Cs2N3I in P4/mbm, #127 by PBEsol+D3(BJ) -> electron band mass 0.73 m_e
Ga7P2Bi2Sb3 in R3m, #160 by r2SCAN -> volume per atom 27.2 Å3/atom
BaRhWO6 in P312, #149 by PBEsol -> DOS near EF (about ±0.2 eV) 0.531 states/eV per atom, spin polarization near EF -78.63 %, highest spin magnetic moment among all atomic sites 0.587 μ_B
ScTi3Co8 in R3m, #160 by PBEsol -> DOS near EF (about ±0.4 eV) 1.332 states/eV per atom